First-principles data

[a learned potential, on a structure that the potential relaxed and DFT didn't] calcium rhenium silicide (CaRe4Si2) (Cmmm): MLIP-relaxed volume (no DFT relaxation) = 16.77 Å³/atom, energy of formation ΔE_f from a machine-learned interatomic potential at the geometry optimized with that potential rather than DFT = -0.218 eV/atom, MLIP energy above competing phases (MLIP-relaxed structure, no DFT relaxation) = 33 meV/atom
[a learned potential, on a structure that the potential relaxed and DFT didn't] Bi7Pt10O24 (P1): MLIP-relaxed volume (no DFT relaxation) = 12.81 Å³/atom, energy of formation ΔE_f from a machine-learned interatomic potential at the geometry optimized with that potential rather than DFT = -0.794 eV/atom, MLIP energy above competing phases (MLIP-relaxed structure, no DFT relaxation) = 59 meV/atom